- dichloroquinacridone (P$\bar{1}$, #2): r2SCAN+rVV10 electric field gradient (EFG) V$_{zz}$ at oxygen nuclei -15.4 ×10²¹ V/m², EFG asymmetry parameter η at the O site 0.24, magnitude of the O quadrupole coupling constant 9.56 MHz, max. NQR freq. (O) 2.84 MHz, electric field gradient (EFG) V$_{zz}$ at nitrogen nuclei -6.38 ×10²¹ V/m², EFG asymmetry parameter η at the N site 0.38
- aluminum titanium oxide AlTi$_{2}$O$_{4}$ (I$\bar{4}$, #82): r2SCAN+U average electron effective mass 2.30 m₀
- SrZnCo(PO$_{4}$)$_{2}$ (P$\bar{1}$, #2): r2SCAN+U E_above_hull 10 meV per atom, D$_{calc}$ 4.32 g/cm^3
- SrLa3NiCoO8 (Pm): r2SCAN+U net magnetization 0.00 μB/atom
- strontium tantalum oxynitride (Cc, #9): HSE06 theoretical band-gap energy 2.32 eV [lab value: SrTaO2N (perovskite, I4/mcm): optical gap 2.2 eV (diffuse reflectance)]
- yttrium ruthenium iridium germanide Y$_{2}$Ru$_{3}$IrGe$_{4}$ (P$\bar{4}$m2, #115): r2SCAN (remark: metallic, and in good metals electrons carry most of the heat) Pugh's ratio B/G 2.04, longitudinal wave speed c$_{L}$ 5.24 km s⁻¹, transverse sound velocity 2.85 km s⁻¹, average sound speed v$_{avg}$ 3.18 km s⁻¹, Debye temperature T$_{D}$ 364 K, lower limit of lattice thermal conductivity 0.90 W/mK
- C$_{7}$H$_{5}$Cl$_{5}$OTi (P$\bar{1}$, #2): r2SCAN with spin–orbit coupling spin-splitting energy ΔE (VB) 0.00 meV, valence-band spin-splitting strength α$_{v}$ 0.00 eV Å, spin splitting of the conduction band 0.00 meV, conduction-band spin-splitting constant α 0.00 eV Å
- sodium lithium palladium fluoride NaLi$_{2}$PdF$_{8}$ (P2/m, #10): HSE06 theoretical smallest direct gap 3.41 eV